Calculated properties

r2SCAN+rVV10 predicts that Ti-doped tetragonal ZrO2 (P42/nmc) with 6.25% of the cation sites substituted (epitaxially strained to the (111) plane of the polar phase at -1% biaxial strain, in its own lowest-energy orientation, single Zr30Ti2O64 SQS) has a Born effective charge Z* of Ti (average) of 5.15 e, a Born effective charge Z* of Zr (average) of 5.45 e and a Born effective charge Z* of O (average) of -2.71 e.